First-principles data

Crystal, Space group, Case, Functional, Work function [eV]
Sr11Mg2Si10, C2/m, "(001) face, terminated by a half layer of Sr, with Sr and Si beneath", DFT-r2SCAN, 2.2
Ba3IrO7, P4/mbm, "(001) face, terminated by a half layer of O, with BaIrO2 beneath", DFT-r2SCAN, 5.8
CaBi2RhO6, P2_1/c, "(001) face, terminated by a half layer of BiO, with BiO beneath", DFT-r2SCAN, 3.9
Ta6Fe7, R-3m, "(0001) face, Ta-terminated, with Fe beneath", DFT-r2SCAN, 4.4
LaZn2InAl, I-4m2, "(001) surface, ending in La over Zn", DFT-r2SCAN, 2.4
Mg3Mo2Al18, Fd-3m, "(110) face, terminated by 3 Al, with 2 Al beneath", DFT-r2SCAN, 4.2
Sc2RuIn, P4/mmm, "(100) face, terminated by a half layer of Sc, with RuIn beneath", DFT-r2SCAN, 3.0
GaIrS, Pmn2_1, "(011) face, terminated by a half layer of Ga, with S and Ir beneath", DFT-r2SCAN, 4.9